According to BLYP, L21 GaMnRu$_{2}$ has a Mn spin magnetic moment m$_{s}$ of 2.64 μB.
According to optB88-vdW, Mn3Al2Si3O12 (space group Ia-3d) has a Mn spin magnetic moment m$_{s}$ of 4.25 μB.